Ti3Nb3W2Al4 (I4/mmm)
functional: DFT-HSE06
bulk modulus: 166 GPa

Na2YAgI2Br4 (P1)
functional: DFT-HSE06
bulk modulus: 15 GPa

Nb2PtAu (I4/mmm)
functional: PET-OMat-S (machine-learned potential)
bulk modulus: 195 GPa

La2I5Br (Amm2)
functional: HSE06+D3(BJ)
bulk modulus: 25 GPa

In4Sb3P (Cm)
functional: BEEF-vdW
bulk modulus: 37 GPa

SrAgIn2 (R3m)
functional: DFT-PBEsol
bulk modulus: 42 GPa

InAl4N5 (R-3m)
functional: DFT-PBEsol
bulk modulus: 242 GPa

Ag2SiS3 (Cmc21)
functional: DFT (LDA)
bulk modulus: 70 GPa

RbAsTe2 (R3m)
functional: DFT-PBEsol
bulk modulus: 32 GPa

HfNi6Al (P-6m2)
functional: MACE-MPA-0 (machine-learned potential)
bulk modulus: 167 GPa

SrLaAgIn (F-43m)
functional: MACE-MPA-0 (machine-learned potential)
bulk modulus: 38 GPa

Li2BaCaP2 (P-3m1)
functional: MACE-MPA-0 (machine-learned potential)
bulk modulus: 48 GPa

KRb2Cu3AsP (R3m)
functional: PET-MAD-S 1.6 (machine-learned potential)
bulk modulus: 30 GPa

MgHfNi4 (F-43m)
functional: DFT-PBEsol
bulk modulus: 174 GPa

Sr4PoS3 (Pm-3m)
functional: PET-MAD-S 1.6 (machine-learned potential)
bulk modulus: 47 GPa

LiYSTe (P3m1)
functional: MACE-MPA-0 (machine-learned potential)
bulk modulus: 37 GPa

WMoPt4 (P4/mmm)
functional: DFT-HSE06
bulk modulus: 285 GPa

SnPbZn2SeTe3 (Pm)
functional: DFT (LDA)
bulk modulus: 42 GPa

TlCl2Br (Cm)
functional: rVV10
bulk modulus: 14 GPa

SrBiBO4 (C2/m)
functional: DFT-PBEsol
bulk modulus: 69 GPa

BaMg4La (F-43m)
functional: DFT-HSE06
bulk modulus: 29 GPa

HgMg5S3Se3 (P3m1)
functional: DFT-PBEsol
bulk modulus: 52 GPa

Y3Sb2Te (P-3m1)
functional: DFT (LDA)
bulk modulus: 70 GPa

Li3AlP2 (Ibam)
functional: PET-OMAD-S (machine-learned potential)
bulk modulus: 42 GPa